Calculated properties

GeSn2O3 (space group P2_1/m) by PBEsol → ⟨d⟩ from the Ge site to its 4 NNs 2.060 Å
MgZnGe2O6 (space group Cm) by PBEsol → ⟨d⟩ from the Ge site to its 4 NNs 1.781 Å
GeSi2 (space group C2/m) by PBE → ⟨d⟩ from the Ge site to its 4 NNs 2.437 Å
germania (space group C2) by PBE → ⟨d⟩ from the Ge site to its 4 NNs 1.768 Å
Li5GeP3 (space group C2/c) by PBE → ⟨d⟩ from the Ge site to its 4 NNs 2.453 Å
Cu2GeO2 (space group C2/c) by PBE → ⟨d⟩ from the Ge site to its 4 NNs 2.112 Å
Ge5Si7 (space group Cm) by PBEsol → ⟨d⟩ from the Ge site to its 4 NNs 2.411 Å
MgGeZn2O4 (space group Pm) by PBEsol → ⟨d⟩ from the Ge site to its 4 NNs 2.060 Å
GeSi2O6 (space group C2) by PBE → ⟨d⟩ from the Ge site to its 4 NNs 1.753 Å
GeCO4 (space group C2) by PBE → ⟨d⟩ from the Ge site to its 4 NNs 1.777 Å
GeSiO4 (space group C2) by PBE → ⟨d⟩ from the Ge site to its 4 NNs 1.751 Å
SnGeO4 (space group Cc) by PBE → ⟨d⟩ from the Ge site to its 4 NNs 1.761 Å